r2SCAN+rVV10 gives a w-Ga$_{0.67}$Sc$_{0.33}$N(0001) capacitor (Ta(110) electrodes, shorted, V = 0) (8 cation planes thick, ordered alloy with zigzag chains of the rarer cation, bcc Ta strained to fit the film, single domain, at the interface that the polarization points toward) (remark: not checked against measurements; the electrode is strained by up to 6.4%; an interface reacted; the film reconstructed here) a distance along the interface normal from the film's last cations to the 1st electrode layer of 2.18 Å, a first-layer buckling of the electrode of 0.64 Å, a total Bader charge in the interface-side half of the electrode slab of 9.83 e/nm², an avg. Bader charge, outermost film N of -1.71 e and a furthest extent of the film's nitrogen beyond its last cation layer towards the electrode of 3.22 Å.
r2SCAN+rVV10 gives the short-circuited RuO$_{2}$(100)/Pca2_1-Hf$_{0.5}$Zr$_{0.5}$O$_{2}$(001)/RuO$_{2}$(100) heterostructure with each electrode terminated by its O plane (8 cation planes thick, ordered alloy, rutile RuO2 strained to fit the film, abrupt single-domain model, polarization counted from cubic fluorite, with 1/2 O added for each outermost cation at its top interface, polarized away from the top interface, at the interface that the polarization points away from) (remark: not checked against measurements; the film became distorted at an interface; the film reconstructed here) a distance along the interface normal from the film's last cations to the 1st electrode layer of 2.03 Å, a first-layer buckling of the electrode of 0.64 Å, a total Bader charge in the interface-side half of the electrode slab of 0.98 e/nm², an avg. Bader charge, outermost film O of -0.91 e and a furthest extent of the film's oxygen beyond its last cation layer towards the electrode of 1.51 Å.